First-principles data

formula	symmetry	case	method	remark	Δρ0,avg/c in the dilute limit [μΩ cm per at.%]
Al6Re	Cmcm	chlorine displaced off-center from the aluminum lattice site, the 8g Al site	RPBE + defect scattering theory	not checked against measurements; only the initial slope, as a whole at.% may add far less	99.7